Computed values

## Ga3N2P (P3m1)
DFT (LDA) results
remark: doubtful: it includes the strain energy of another functional's geometry
enthalpy of formation: -0.4 eV per atom